First-principles data

rhombohedral divanadium trioxide(10-11) slab, thickness t = 6.0 Å / r²SCAN+D3(BJ) / net magnetization: 0.80 μ_B/atom